Within r²SCAN, AlBiNi2Zr2 (I-42d) is found to have a ΔE_f of -0.60 eV per atom.
Ca2NiCu3Sb4 (P-4m2) was studied in r²SCAN, where its ΔE_f equals -0.43 eV per atom.
CeHCl5 (C2/c) was studied in r2SCAN+rVV10, where its ΔE_f equals -1.74 eV per atom.
Dy3Co11B4 (P6/mmm) was studied in r²SCAN, where its ΔE_f equals -0.31 eV per atom.
As measured, Rb3AsO4 (phase not stated) has a formation enthalpy of -1669 kJ/mol, or -2.1623 eV/atom (single crystal, 298.15 K). Within r²SCAN, Rb3AsO4 (Pnma) is found to have a ΔE_f of -1.86 eV per atom.
Within r²SCAN, Sc6Ir5 (Immm) is found to have a ΔE_f of -1.04 eV per atom.
Within r²SCAN, AgO8SrW2 (P-1) is found to have a ΔE_f of -2.21 eV per atom.
BaLaSb2S6 (P21/c) was studied in r2SCAN+rVV10, where its ΔE_f equals -1.37 eV per atom.
Within r²SCAN, Co4Ir3 (P-1) is found to have a ΔE_f of 0.08 eV per atom.
Within r2SCAN+rVV10, Cs4HoSe8Y3 (R-3m) is found to have a ΔE_f of -2.04 eV per atom.
Within r²SCAN, IrRh5 (Cmmm) is found to have a ΔE_f of -0.01 eV per atom.
Ir4Mg7Y3 (C2/m) was studied in r²SCAN, where its ΔE_f equals -0.49 eV per atom.
Within r2SCAN+rVV10, AgSe3I (Pmna) is found to have a ΔE_f of -0.12 eV per atom.
Within r²SCAN, Ca2GePt2 (Fdd2) is found to have a ΔE_f of -1.02 eV per atom.
Within r²SCAN, MgPd4Zn3 (P4/mmm) is found to have a ΔE_f of -0.63 eV per atom.
Within r²SCAN, Ca2Ni3P4Pt (P-4m2) is found to have a ΔE_f of -0.88 eV per atom.